## diamond-cubic germanium, Mg substitutional (Mg_Ge), charge state -2
DFT-r2SCAN results
Mg–Ge distance to the 4 nearest Ge neighbors: 2.51 Å
radial force constant k_r between Mg and each of its 4 nearest Ge neighbours: 6.3 eV/Å²